Simulation summary

crystal; system; method; remark; reverse barrier [eV]
otherwise clean Si(001)-2×1 under −1.5% in-plane strain; "reaction SiH2* → SiH* + H* (decomposition of an adsorbed fragment; the group's H moves to a surface Si atom that is bonded to its site) bridging neighbouring atoms of two dimers in one row (Si and Si), in-plane supercell area 2.29 nm²"; r2SCAN+rVV10; "this method missed its lab check on barriers; a spin crossing wasn't calculated; a state with two lone dangling bonds may have a lower, spin-polarized form; its electronic state is in doubt"; 0.96